Relaxed structures from a DFT study of Ga on Si's site near the interface of SiO2 on Si(001) (model 3)

They can include metastable forms and reference structures, such as a clean host or a free molecule. Learned potentials proposed many of the starting structures, and made any amorphous part.

A periodic cell (GaH6O69Si132, net moment 1 μB), relaxed in r2SCAN:
208
Lattice="10.8886 0 0 0 10.8886 0 0.5359 0.1607 30.0152" pbc="T T T"
O 2.742 8.173 0.224
O 8.349 2.784 0.334
Si 4.404 4.123 0.592
Si 1.584 7.094 0.619
Si 3.873 9.33 0.566
Si 1.31 1.312 0.73
Si 9.123 9.141 0.737
Si 7.258 1.629 0.766
Si 7.446 7.403 0.75
Si 9.485 3.833 0.863
Si 2.802 5.408 1.852
Si 5.556 8.24 1.909
Si 2.828 0.04 1.994
Si 8.331 5.569 1.99
Si 0.054 8.241 2.011
Si 5.668 2.815 2.079
Si 8.292 10.883 2.12
Si 0.071 2.637 2.206
Si 4.212 6.787 3.237
Si 4.226 1.407 3.331
Si 1.498 4.104 3.349
Si 6.981 4.202 3.402
Si 9.698 6.826 3.416
Si 1.449 9.591 3.359
Si 6.828 9.579 3.397
Si 9.629 1.296 3.525
Si 2.85 8.168 4.648
Si 2.862 2.753 4.72
Si 5.549 5.507 4.73
Si 8.259 8.198 4.72
Si 5.531 0.061 4.77
Si 8.287 2.767 4.777
Si 0.162 5.455 4.757
Si 0.138 10.867 4.84
Si 1.502 1.392 6.107
Si 6.914 1.408 6.116
Si 4.215 4.118 6.084
Si 9.679 4.098 6.113
Si 1.521 6.833 6.079
Si 6.918 6.846 6.1
Si 4.174 9.537 6.067
Si 9.622 9.52 6.127
Si 8.293 5.462 7.445
Si 0.136 2.733 7.484
Si 5.563 2.766 7.469
Si 2.862 5.474 7.465
Si 5.55 8.207 7.457
Si 11.018 8.163 7.452
Si 2.838 10.897 7.457
Si 8.28 10.921 7.474
Si 4.199 1.389 8.794
Si 9.651 1.376 8.845
Si 1.507 4.095 8.819
Si 6.944 4.108 8.823
Si 4.217 6.835 8.837
Si 9.665 6.801 8.805
Si 1.471 9.538 8.813
Si 6.907 9.565 8.823
Si 8.284 8.166 10.134
Si 5.543 0.058 10.171
Si 2.87 2.739 10.185
Si 8.287 2.746 10.208
Si 11.023 5.437 10.169
Si 5.593 5.467 10.188
Si 2.836 8.196 10.19
Si 11.015 10.888 10.193
Si 1.515 1.363 11.53
Si 4.245 4.098 11.549
Si 1.498 6.781 11.527
Si 6.962 6.822 11.543
Si 9.623 9.504 11.505
Si 4.188 9.598 11.533
Si 6.877 1.409 11.557
Si 9.676 4.098 11.558
Si 10.958 8.092 12.842
Si 5.577 8.228 12.823
Si 8.214 10.853 12.821
Si 11.055 2.715 12.876
Si 2.904 5.459 12.902
Si 8.321 5.46 12.934
Si 5.565 2.783 12.998
Si 2.848 10.932 12.96
Si 9.596 1.319 14.085
Si 1.431 9.438 14.136
Si 1.562 4.06 14.237
Si 4.278 6.897 14.212
Si 9.666 6.793 14.341
Si 6.889 9.527 14.258
Si 4.205 1.415 14.386
Si 6.972 4.163 14.358
Si 10.887 10.753 15.397
Si 2.817 8.181 15.531
Si 8.38 2.68 15.554
Si 11.102 5.39 15.605
Si 8.266 8.197 15.643
Si 5.763 5.764 15.655
Si 5.582 10.902 15.675
Si 3.051 2.979 15.76
O 1.078 0.884 16.094
Si 10.123 3.639 16.802
Si 7.262 1.141 16.93
Si 4.218 4.632 16.872
Si 1.792 6.567 16.899
Si 4.01 9.636 16.898
Si 9.408 9.755 16.916
Si 0.838 1.999 17.249
Si 6.917 7.128 17.245
O 2.35 2.604 17.251
O 3.013 5.611 17.429
O 8.349 10.904 17.437
H 3.102 10.57 17.622
O 5.003 3.995 18.143
O 6.72 1.966 18.225
H 9.742 4.011 18.176
O 1.077 7.215 18.206
O 9.988 8.987 18.241
Si 5.392 8.535 18.382
O 0.333 1.197 18.556
O 7.555 4.419 18.844
Si 6.299 3.384 18.881
O 9.559 6.417 18.911
Si 10.611 7.662 18.956
Si 7.987 5.983 19.091
O 6.019 9.803 19.238
O 4.768 7.505 19.502
Si 10.926 1.203 20.145
O 5.842 3.109 20.387
O 9.331 1.133 20.472
O 11.024 8.087 20.455
O 4.676 0.764 20.732
O 0.664 2.569 20.706
O 7.713 6.247 20.674
Si 5.668 10.38 20.724
O 0.703 10.732 20.744
O 3.254 2.928 20.983
Si 4.57 7.638 21.115
Si 4.714 2.31 21.225
Si 10.933 9.4 21.403
O 7.046 10.876 21.38
O 1.601 4.926 21.455
O 3.051 7.215 21.459
O 4.928 9.172 21.521
Si 8.609 0.231 21.627
Si 1.796 3.304 21.59
O 9.355 9.681 21.652
O 5.53 6.643 21.933
Si 7.006 6.028 22.125
Si 2.381 6.035 22.343
O 6.95 4.476 22.59
O 5.186 2.468 22.765
O 0.802 9.123 22.79
O 8.805 0.973 23.036
O 1.58 2.754 23.087
O 3.539 5.215 23.12
O 7.751 6.851 23.288
O 1.454 6.685 23.483
Si 6.193 3.439 23.594
H 2.019 3.176 23.834
Si 0.683 8.018 23.963
O 10.052 7.595 24.172
O 7.215 2.511 24.418
Si 8.109 1.164 24.483
Si 8.606 7.108 24.632
O 5.357 4.304 24.677
Si 3.95 5.09 24.675
O 7.231 10.728 24.816
O 2.747 4.192 25.306
O 1.268 8.62 25.324
O 4.081 6.542 25.354
O 9.307 1.415 25.54
O 8.729 5.725 25.488
O 7.971 8.267 25.541
O 5.456 8.815 25.611
Si 6.939 9.484 25.844
H 2.757 10.626 25.767
O 0.699 2.745 26.136
Si 4.558 7.707 26.383
Si 2.123 9.469 26.405
Si 1.97 3.623 26.606
Si 10.123 2.241 26.652
O 9.303 3.59 27.042
Si 8.894 5.161 26.995
O 3.251 8.448 26.989
O 7.1 10.003 27.335
O 2.989 2.702 27.439
O 5.056 4.35 27.406
O 5.387 1.661 27.476
O 1.528 4.897 27.496
O 5.398 6.968 27.569
O 1.126 9.997 27.573
O 7.499 5.342 27.778
O 10.053 6.035 27.76
O 10.369 1.218 27.892
Si 4.522 2.895 27.944
Si 5.933 5.533 28.086
Ga 6.139 0.252 28.34
Si 11.396 5.57 28.539
Si 11.045 10.801 28.579
O 9.953 9.762 29.198
O 4.877 10.177 29.232
O 1.295 6.768 29.299
H 7.726 7.283 29.337
O 7.271 1.021 29.517
O 4.474 3.11 29.574
O 10.953 4.463 29.631
O 5.735 5.416 29.711
H 2.406 2.437 29.801
O 0.967 0.385 29.9

A periodic cell (GaH6O69Si132, charge -1), relaxed in r2SCAN:
208
Lattice="10.8886 0 0 0 10.8886 0 0.5359 0.1607 30.0152" pbc="T T T"
O 8.324 2.696 0.241
Si 3.756 9.594 0.179
Si 1.629 7.204 0.526
Si 4.4 4.156 0.62
Si 7.187 1.573 0.727
Si 1.294 1.357 0.751
Si 9.47 3.729 0.804
Si 7.618 7.304 0.801
Si 9.182 9.13 0.753
O 5.067 8.91 0.862
Si 2.829 5.499 1.798
Si 2.852 0.082 1.917
Si 8.443 5.473 1.996
Si 0.126 8.256 1.986
Si 5.703 2.839 2.054
Si 5.82 8.096 2.055
Si 8.293 10.878 2.075
Si 0.051 2.638 2.207
Si 4.268 1.412 3.292
Si 1.526 4.134 3.294
Si 4.26 6.772 3.264
Si 1.521 9.605 3.329
Si 7.027 4.184 3.412
Si 9.786 6.805 3.395
Si 9.639 1.265 3.521
Si 6.946 9.576 3.477
Si 2.903 8.184 4.629
Si 2.896 2.761 4.664
Si 5.601 5.487 4.733
Si 8.362 8.169 4.736
Si 5.568 0.065 4.753
Si 8.32 2.745 4.77
Si 0.221 5.449 4.753
Si 0.189 10.865 4.807
Si 1.538 1.405 6.078
Si 6.943 1.406 6.12
Si 4.247 4.104 6.073
Si 9.716 4.091 6.099
Si 1.575 6.84 6.07
Si 6.967 6.841 6.097
Si 4.217 9.544 6.062
Si 9.7 9.513 6.133
Si 2.905 5.472 7.449
Si 8.331 5.452 7.436
Si 5.594 8.208 7.442
Si 2.87 10.908 7.434
Si 0.173 2.732 7.466
Si 5.592 2.76 7.464
Si 0.185 8.157 7.455
Si 8.322 10.91 7.454
Si 4.227 1.386 8.791
Si 9.684 1.375 8.831
Si 1.539 4.098 8.807
Si 6.974 4.105 8.819
Si 4.257 6.835 8.827
Si 9.701 6.797 8.799
Si 1.515 9.544 8.81
Si 6.945 9.565 8.815
Si 8.316 8.162 10.124
Si 2.896 2.739 10.174
Si 8.316 2.739 10.198
Si 11.053 5.433 10.162
Si 5.625 5.466 10.18
Si 2.873 8.196 10.182
Si 5.572 10.941 10.161
Si 11.044 10.888 10.182
Si 1.539 1.366 11.524
Si 4.268 4.1 11.541
Si 1.524 6.783 11.522
Si 6.988 6.824 11.539
Si 9.648 9.505 11.496
Si 4.217 9.597 11.532
Si 6.9 1.407 11.553
Si 9.7 4.096 11.552
Si 10.978 8.094 12.835
Si 5.599 8.225 12.824
Si 8.234 10.848 12.815
Si 11.077 2.714 12.871
Si 2.925 5.457 12.898
Si 8.341 5.458 12.928
Si 5.58 2.782 12.993
Si 2.869 10.932 12.954
Si 9.614 1.318 14.079
Si 1.445 9.442 14.134
Si 1.579 4.06 14.238
Si 4.294 6.897 14.213
Si 9.679 6.798 14.338
Si 6.906 9.527 14.26
Si 4.216 1.419 14.389
Si 6.984 4.165 14.352
Si 10.893 10.75 15.395
Si 8.389 2.679 15.542
Si 2.824 8.18 15.529
Si 11.115 5.394 15.597
Si 5.77 5.757 15.66
Si 8.269 8.19 15.653
Si 5.595 10.905 15.675
Si 3.05 2.971 15.777
O 1.073 0.879 16.116
Si 10.121 3.651 16.791
Si 7.274 1.148 16.929
Si 4.222 4.629 16.878
Si 1.797 6.567 16.901
Si 4.016 9.639 16.89
Si 9.41 9.754 16.913
Si 0.819 2.003 17.256
O 2.337 2.602 17.269
Si 6.913 7.126 17.265
O 3.02 5.613 17.436
O 8.355 10.906 17.443
H 3.109 10.576 17.613
O 6.741 1.983 18.225
O 5.013 4.006 18.157
H 9.724 4.032 18.159
O 1.071 7.205 18.212
O 9.993 8.99 18.244
Si 5.374 8.534 18.389
O 11.16 1.208 18.556
Si 6.304 3.389 18.896
O 7.555 4.433 18.903
O 9.551 6.428 18.95
Si 10.611 7.667 18.963
Si 7.977 6.002 19.133
O 5.991 9.803 19.253
O 4.732 7.511 19.511
Si 10.887 1.219 20.15
O 5.833 3.091 20.394
O 9.303 1.159 20.534
O 11.028 8.104 20.46
O 0.643 2.587 20.68
O 7.7 6.286 20.718
Si 5.638 10.377 20.738
O 0.677 10.752 20.742
O 4.646 0.763 20.756
O 3.234 2.94 20.974
Si 4.531 7.638 21.124
Si 4.69 2.316 21.231
O 1.563 4.937 21.416
Si 10.918 9.417 21.403
O 7.017 10.869 21.393
O 3.008 7.231 21.474
O 4.899 9.168 21.535
Si 1.771 3.319 21.57
O 9.336 9.685 21.648
Si 8.575 0.227 21.666
O 5.482 6.627 21.935
Si 6.973 6.057 22.161
Si 2.311 6.046 22.332
O 6.94 4.497 22.612
O 5.151 2.497 22.77
O 0.785 9.151 22.794
O 8.728 0.918 23.104
O 1.54 2.766 23.062
O 3.451 5.213 23.118
O 7.66 6.902 23.346
O 1.335 6.681 23.442
Si 6.16 3.463 23.605
H 1.978 3.162 23.825
Si 0.618 8.035 23.954
O 9.964 7.698 24.159
O 7.16 2.52 24.436
Si 8.03 1.157 24.547
O 5.312 4.35 24.661
Si 3.872 5.072 24.67
Si 8.543 7.179 24.678
O 7.14 10.752 24.941
O 2.71 4.12 25.291
O 1.235 8.587 25.321
O 3.922 6.521 25.356
O 8.735 5.783 25.496
O 5.394 8.724 25.504
O 9.241 1.424 25.58
O 7.92 8.317 25.627
H 2.698 10.629 25.665
Si 6.801 9.476 25.924
O 0.64 2.74 26.129
Si 4.48 7.682 26.346
Si 2.082 9.495 26.362
Si 1.896 3.637 26.609
Si 10.069 2.259 26.677
O 9.265 3.625 27.035
Si 8.856 5.197 27.004
O 3.232 8.51 26.969
O 5.025 4.291 27.407
O 1.43 4.962 27.403
O 6.732 9.919 27.441
O 2.875 2.762 27.522
O 5.303 6.928 27.527
O 1.104 10.063 27.519
O 5.177 1.561 27.56
O 7.434 5.365 27.725
O 9.982 6.066 27.813
O 10.325 1.242 27.916
Si 4.43 2.877 28.002
Si 5.872 5.51 28.067
Si 11.351 5.576 28.539
Si 11.043 10.833 28.579
Ga 5.72 10.986 28.552
O 9.99 9.763 29.202
O 1.277 6.756 29.288
H 7.714 7.237 29.423
O 7.034 0.953 29.553
O 4.428 3.138 29.62
O 10.942 4.409 29.579
O 5.715 5.424 29.687
H 2.361 2.519 29.848
O 1.011 0.419 29.862
O 3.191 8.519 29.967

A periodic cell (GaH6O69Si132, charge -1), relaxed in r2SCAN:
208
Lattice="10.8886 0 0 0 10.8886 0 0.5359 0.1607 30.0152" pbc="T T T"
O 2.751 8.174 0.21
O 8.348 2.797 0.316
Si 4.405 4.134 0.611
Si 1.593 7.099 0.635
Si 3.877 9.333 0.574
Si 1.319 1.329 0.756
Si 7.262 1.638 0.776
Si 7.46 7.418 0.768
Si 9.14 9.152 0.763
Si 9.482 3.836 0.869
Si 2.8 5.412 1.842
Si 5.559 8.25 1.905
Si 2.835 0.041 1.994
Si 8.343 5.574 1.986
Si 0.07 8.242 2.007
Si 8.292 0.012 2.107
Si 5.681 2.824 2.066
Si 0.057 2.642 2.212
Si 4.218 6.789 3.238
Si 4.234 1.419 3.328
Si 1.499 4.107 3.347
Si 6.989 4.208 3.406
Si 9.708 6.831 3.416
Si 1.455 9.595 3.371
Si 6.833 9.59 3.392
Si 9.631 1.29 3.54
Si 2.857 8.171 4.636
Si 2.867 2.758 4.708
Si 5.556 5.508 4.72
Si 8.264 8.206 4.705
Si 5.536 0.067 4.76
Si 8.291 2.769 4.766
Si 0.167 5.459 4.752
Si 0.146 10.873 4.838
Si 1.51 1.399 6.105
Si 6.917 1.416 6.113
Si 4.219 4.123 6.079
Si 9.683 4.1 6.109
Si 1.528 6.839 6.075
Si 6.923 6.853 6.092
Si 4.179 9.542 6.06
Si 9.626 9.523 6.123
Si 8.296 5.467 7.432
Si 5.557 8.214 7.444
Si 11.02 8.167 7.44
Si 2.844 10.903 7.446
Si 0.142 2.739 7.473
Si 5.566 2.77 7.458
Si 2.868 5.478 7.453
Si 8.285 10.925 7.461
Si 4.204 1.393 8.788
Si 9.655 1.381 8.836
Si 1.511 4.101 8.812
Si 6.948 4.114 8.814
Si 4.223 6.841 8.827
Si 9.669 6.804 8.797
Si 1.475 9.543 8.803
Si 6.912 9.572 8.815
Si 8.289 8.171 10.122
Si 5.548 0.062 10.161
Si 2.874 2.744 10.173
Si 8.292 2.751 10.195
Si 11.027 5.441 10.159
Si 5.598 5.473 10.175
Si 2.84 8.202 10.176
Si 11.019 10.893 10.181
Si 1.519 1.369 11.52
Si 6.883 1.414 11.548
Si 4.25 4.104 11.539
Si 9.68 4.102 11.548
Si 1.502 6.787 11.517
Si 6.966 6.828 11.533
Si 9.627 9.51 11.495
Si 4.191 9.603 11.523
Si 10.963 8.099 12.831
Si 5.581 8.233 12.812
Si 8.22 10.858 12.811
Si 11.06 2.721 12.864
Si 2.908 5.465 12.89
Si 8.325 5.465 12.922
Si 2.852 10.937 12.948
Si 5.569 2.788 12.986
Si 9.603 1.324 14.077
Si 1.434 9.444 14.128
Si 1.566 4.066 14.227
Si 4.282 6.903 14.202
Si 6.892 9.532 14.248
Si 6.976 4.168 14.347
Si 9.67 6.799 14.331
Si 4.208 1.421 14.376
Si 10.891 10.758 15.389
Si 8.383 2.686 15.543
Si 2.82 8.188 15.522
Si 11.106 5.397 15.595
Si 5.766 5.769 15.645
Si 8.268 8.202 15.634
Si 3.055 2.985 15.75
Si 5.586 10.908 15.666
O 1.081 0.881 16.101
Si 10.127 3.645 16.791
Si 7.267 1.147 16.919
Si 4.221 4.638 16.86
Si 1.796 6.572 16.888
Si 4.015 9.64 16.89
Si 9.409 9.76 16.904
Si 0.841 2.007 17.242
O 2.353 2.612 17.245
Si 6.919 7.132 17.238
O 3.018 5.617 17.424
O 8.353 10.911 17.433
H 3.111 10.572 17.621
O 5.005 4.002 18.136
O 6.725 1.971 18.218
H 9.746 4.017 18.166
O 1.08 7.218 18.199
O 9.991 8.994 18.233
Si 5.396 8.539 18.375
O 0.34 1.216 18.559
O 7.558 4.425 18.843
Si 6.301 3.389 18.871
O 9.562 6.424 18.91
Si 10.614 7.669 18.945
Si 7.987 5.99 19.085
O 6.023 9.806 19.236
O 4.773 7.512 19.502
Si 10.929 1.213 20.146
O 5.844 3.113 20.378
O 11.028 8.095 20.446
O 9.334 1.142 20.471
O 4.678 0.769 20.727
O 0.665 2.575 20.719
O 7.715 6.252 20.67
Si 5.671 10.386 20.719
O 0.703 10.74 20.741
O 3.256 2.933 20.979
Si 4.576 7.645 21.114
Si 4.718 2.316 21.219
Si 10.934 9.405 21.396
O 7.048 10.886 21.376
O 1.607 4.931 21.459
O 3.058 7.22 21.461
O 4.931 9.18 21.52
Si 8.611 0.238 21.625
Si 1.803 3.31 21.596
O 9.354 9.687 21.642
O 5.537 6.653 21.934
Si 7.013 6.034 22.124
Si 2.386 6.042 22.349
O 6.951 4.481 22.585
O 5.189 2.474 22.758
O 0.801 9.129 22.783
O 8.81 0.976 23.034
O 1.597 2.76 23.094
O 3.541 5.221 23.125
O 7.764 6.853 23.285
O 1.453 6.695 23.481
Si 6.195 3.444 23.591
H 2.023 3.188 23.846
Si 0.685 8.029 23.964
O 10.055 7.609 24.174
O 7.22 2.516 24.408
Si 8.114 1.168 24.483
Si 8.609 7.116 24.638
O 5.36 4.307 24.672
Si 3.952 5.093 24.684
O 7.233 10.734 24.807
O 2.748 4.195 25.308
O 1.279 8.636 25.315
O 4.085 6.548 25.351
O 9.314 1.424 25.533
O 8.736 5.736 25.492
O 7.968 8.278 25.535
O 5.455 8.821 25.605
Si 6.936 9.496 25.846
H 2.77 10.632 25.768
O 0.702 2.752 26.138
Si 4.562 7.713 26.386
Si 2.128 9.48 26.41
Si 1.972 3.632 26.618
Si 10.127 2.246 26.657
O 9.301 3.595 27.032
Si 8.898 5.168 27.004
O 3.252 8.451 26.985
O 7.094 10.022 27.33
O 2.991 2.712 27.446
O 5.058 4.358 27.402
O 5.382 1.665 27.473
O 1.526 4.911 27.493
O 5.406 6.973 27.562
O 1.124 10.009 27.564
O 7.498 5.348 27.773
O 10.058 6.038 27.764
O 10.368 1.218 27.887
Si 4.527 2.903 27.954
Si 5.933 5.538 28.095
Ga 6.14 0.265 28.361
Si 0.512 5.575 28.556
Si 11.054 10.811 28.589
O 9.974 9.771 29.214
O 4.878 10.177 29.232
O 1.299 6.773 29.306
H 7.747 7.298 29.351
O 7.286 1.04 29.507
O 4.489 3.12 29.576
O 10.959 4.457 29.631
O 5.733 5.426 29.712
H 2.425 2.472 29.85
O 0.998 0.414 29.881

A periodic cell (GaH6O69Si132, charge -1), relaxed in r2SCAN:
208
Lattice="10.8886 0 0 0 10.8886 0 0.5359 0.1607 30.0152" pbc="T T T"
Si 4.194 9.155 0.193
O 8.277 2.753 0.258
Si 1.714 7.115 0.53
Si 4.393 4.075 0.63
Si 1.191 1.495 0.774
Si 7.215 1.571 0.763
Si 9.381 3.824 0.832
Si 7.51 7.402 0.763
Si 9.195 9.144 0.755
O 3.571 10.473 0.916
Si 2.816 5.419 1.825
Si 5.606 8.2 1.884
Si 0.17 8.261 1.944
Si 8.343 5.573 1.986
Si 2.722 0.332 2.086
Si 5.696 2.817 2.091
Si 8.311 10.888 2.098
Si 10.818 2.714 2.254
Si 4.223 6.795 3.229
Si 1.47 4.143 3.332
Si 4.234 1.521 3.423
Si 6.989 4.224 3.418
Si 9.756 6.856 3.364
Si 1.47 9.648 3.355
Si 6.826 9.6 3.366
Si 9.59 1.292 3.571
Si 2.872 8.205 4.616
Si 5.551 5.526 4.726
Si 8.28 8.222 4.669
Si 5.535 0.078 4.761
Si 2.834 2.834 4.753
Si 8.27 2.783 4.793
Si 0.164 5.492 4.752
Si 0.143 10.894 4.841
Si 1.501 1.422 6.116
Si 6.901 1.426 6.13
Si 9.683 4.119 6.109
Si 4.209 4.171 6.11
Si 1.533 6.873 6.064
Si 6.938 6.872 6.076
Si 9.621 9.536 6.119
Si 4.183 9.556 6.064
Si 8.293 5.481 7.432
Si 5.567 8.226 7.44
Si 11.017 8.184 7.439
Si 2.842 10.918 7.447
Si 8.282 0.049 7.466
Si 0.134 2.757 7.484
Si 5.547 2.784 7.469
Si 2.86 5.522 7.471
Si 4.194 1.404 8.8
Si 9.649 1.395 8.844
Si 1.508 4.121 8.817
Si 6.941 4.126 8.816
Si 9.668 6.816 8.798
Si 4.228 6.867 8.839
Si 1.47 9.558 8.806
Si 6.911 9.584 8.82
Si 8.286 8.18 10.126
Si 5.542 0.07 10.167
Si 2.864 2.757 10.181
Si 8.282 2.761 10.201
Si 5.593 5.482 10.182
Si 11.019 5.452 10.166
Si 2.837 8.22 10.185
Si 11.013 10.904 10.187
Si 1.511 1.378 11.529
Si 4.244 4.111 11.546
Si 1.499 6.796 11.521
Si 6.963 6.835 11.539
Si 9.623 9.517 11.501
Si 4.186 9.614 11.536
Si 6.875 1.421 11.556
Si 9.673 4.109 11.555
Si 10.957 8.102 12.836
Si 5.574 8.236 12.819
Si 8.212 10.861 12.818
Si 11.049 2.724 12.874
Si 2.9 5.467 12.898
Si 8.317 5.469 12.93
Si 5.559 2.79 12.996
Si 2.843 10.945 12.959
Si 9.594 1.324 14.088
Si 1.427 9.447 14.135
Si 1.559 4.066 14.237
Si 4.276 6.903 14.208
Si 9.665 6.8 14.338
Si 6.887 9.532 14.257
Si 4.198 1.423 14.391
Si 6.968 4.167 14.354
Si 10.88 10.753 15.4
Si 2.811 8.185 15.526
Si 8.372 2.683 15.554
Si 11.096 5.392 15.605
Si 8.262 8.198 15.644
Si 5.755 5.761 15.651
Si 5.577 10.903 15.675
Si 3.039 2.979 15.769
O 1.07 0.878 16.111
Si 10.115 3.639 16.804
Si 7.255 1.142 16.929
Si 4.208 4.635 16.872
Si 1.786 6.57 16.893
Si 4.008 9.629 16.9
Si 9.399 9.755 16.92
Si 6.916 7.118 17.243
Si 0.824 1.995 17.26
O 2.335 2.605 17.264
O 3.007 5.618 17.432
O 8.341 10.906 17.444
H 3.108 10.559 17.638
O 4.992 4.001 18.149
O 6.708 1.963 18.228
H 9.732 4.013 18.177
O 1.069 7.22 18.201
O 9.976 8.988 18.253
Si 5.388 8.515 18.378
O 11.202 1.187 18.566
Si 6.283 3.379 18.885
O 7.542 4.412 18.863
O 9.553 6.412 18.914
Si 10.604 7.659 18.956
Si 7.98 5.977 19.096
O 6.008 9.779 19.246
O 4.773 7.475 19.499
Si 10.912 1.171 20.156
O 5.819 3.095 20.388
O 9.321 1.09 20.501
O 11.024 8.067 20.46
O 0.646 2.536 20.721
O 7.717 6.239 20.684
Si 5.663 10.342 20.737
O 4.684 0.736 20.759
O 0.701 10.705 20.751
O 3.237 2.88 21.01
Si 4.569 7.595 21.111
Si 4.71 2.285 21.242
O 1.577 4.889 21.447
O 3.052 7.161 21.446
Si 10.945 9.37 21.421
O 7.046 10.81 21.398
O 4.915 9.13 21.525
Si 1.778 3.269 21.605
Si 8.603 0.185 21.658
O 9.369 9.647 21.691
O 5.525 6.597 21.933
Si 7.012 6.005 22.133
Si 2.377 5.986 22.333
O 6.977 4.448 22.595
O 5.198 2.453 22.774
O 0.833 9.088 22.797
O 8.769 0.926 23.068
O 1.546 2.727 23.102
O 3.518 5.125 23.09
O 7.737 6.842 23.298
O 1.479 6.649 23.487
Si 6.21 3.42 23.605
H 1.984 3.134 23.858
Si 0.701 7.978 23.97
O 10.068 7.543 24.13
O 7.208 2.482 24.446
Si 8.095 1.126 24.527
Si 3.938 5.04 24.648
Si 8.622 7.086 24.63
O 5.373 4.31 24.667
O 7.218 10.703 24.897
O 2.777 4.132 25.325
O 4.02 6.519 25.269
O 1.262 8.569 25.347
O 9.322 1.39 25.543
O 8.736 5.698 25.472
O 8.037 8.264 25.542
O 5.507 8.692 25.625
H 2.791 10.553 25.713
Si 6.956 9.427 25.906
O 0.723 2.715 26.112
Si 4.56 7.6 26.356
Si 2.153 9.427 26.401
Si 10.151 2.219 26.645
Si 1.994 3.572 26.632
O 9.336 3.571 27.019
Si 8.925 5.141 26.984
O 3.29 8.403 26.976
O 5.231 4.024 27.444
O 7.077 9.889 27.409
O 2.982 2.639 27.472
O 1.543 4.843 27.518
O 5.327 6.728 27.494
O 1.204 10.003 27.583
O 5.142 1.265 27.738
O 10.093 6.025 27.715
O 7.535 5.31 27.772
O 10.412 1.203 27.88
Si 4.504 2.672 28.062
Si 5.953 5.34 28.068
Si 0.519 5.548 28.546
Ga 5.978 10.735 28.602
Si 11.121 10.819 28.593
O 10.04 9.78 29.214
O 1.33 6.744 29.278
H 7.756 7.277 29.354
O 7.142 0.903 29.577
O 10.893 4.466 29.628
O 4.41 3.038 29.658
O 5.733 5.314 29.685
O 1.061 0.464 29.875
H 2.236 2.679 29.873
O 3.463 8.247 29.995
